Calculated properties

tetragonal MoLa2O6 [I4_1/acd, no. 142], Mo self-interstitial (Mo_{i}), in the growth that favours it most by r2SCAN with HSE06 band edges -> formation energy at the VBM for charge state -1 6.67 eV
tetragonal Pd2Fe [I4/mmm, no. 139], (001) facet, Pd-terminated, with Fe beneath by r2SCAN -> surface formation energy 1.41 J m⁻²
ZnAlAsS [R3m], Si on Al's site, in the growth that favours it most by r2SCAN with HSE06 band edges -> formation energy ΔEf with the Fermi level at the center of the bandgap 0.43 eV
Zn2SiO4 [I-42m], (301) surface, ending in O (out of ZnO) over half a plane of O, Zn (out of ZnO) and Si, from the bulk band edges by r2SCAN -> CBM depth below vacuum 5.13 eV
o-HfO2 [Pca2_1, no. 29], vacancy–vacancy complex (v_{Hf}–v_{O}) by HSE06 -> (-2/-3) triple acceptor level above the valence band 5.13 eV, (-2/-3) triple acceptor level below the conduction band 0.95 eV
orthorhombic CrSbSe3 [Pnma, no. 62] by r2SCAN+rVV10 -> volume per atom 23.5 Å^3/atom
Y0.833Gd2.167GaO6 [Cmc2_1, no. 36], random mixed crystal by r2SCAN -> mean separation between nearest-neighbor gadolinium and oxygen atoms 2.39 Å, mean separation between nearest-neighbor yttrium and oxygen atoms 2.36 Å
monoclinic Rb3VO8C [Cm, no. 8], (010) facet, Rb-terminated, with O beneath, from the bulk band edges by HSE06 -> ionisation energy 5.05 eV
cubic WTa [Fd-3m, no. 227], Mn at infinite dilution by r2SCAN (remark: it replaces Ta; with a chemical potential of -0.03 eV for the replaced atom) -> heat of solution with respect to the pure elemental solute 0.49 eV
Nd2Zn6Ge3 [P-62m], (10-10) surface, ending in Ge over Nd by r2SCAN -> surface formation energy 1.15 J m⁻²
Mg2HgSe3 [Cc], Li on Hg's site, in the growth that favours it most by r2SCAN+rVV10 with HSE06 band edges (remark: further charges may be stable) -> formation energy at the VBM for charge state +1 1.38 eV, formation energy at the VBM for charge state 0 0.94 eV, formation energy at the VBM for charge state -1 1.46 eV
orthorhombic Sr3TeS2 [Immm, no. 71], Li atom occupying a Sr lattice site (Li_{Sr}), site 2a at 0 0 0 by DD-RSH-CAM (remark: further charges may be stable) -> (0/-1) acceptor level above the valence band 0.37 eV, (0/-1) acceptor level below the conduction band 2.90 eV
rhombohedral ordered Ga0.5Al1.5O3 [R-3, no. 148], Mg atom occupying a Ga lattice site (Mg_{Ga}) by r2SCAN with HSE06 band edges (remark: further charges may be stable) -> (0/-1) acceptor level above the valence band 1.56 eV, (0/-1) acceptor level below the conduction band 5.32 eV
FeCo2B [Pnma], (110) surface, ending in CoB over FeCo by r2SCAN -> surface formation energy 2.51 J m⁻²
4H-SiC [P6_3mc, no. 186], Al–F complex (Al_{Si}–F_{C}) by HSE06 -> binding energy Eb (Al_{Si}^{-1} + F_{C}^{+3} -> (Al_{Si}–F_{C})^{+2}, positive = bound) 2.20 eV, binding energy Eb (Al_{Si}^{-1} + F_{C}^{+1} -> (Al_{Si}–F_{C})^{0}, positive = bound) 1.47 eV
cubic LiSbF4 [P2_13, no. 198], (210) facet, F-terminated, with Sb beneath, from the bulk band edges by r2SCAN -> CBM depth below vacuum 1.36 eV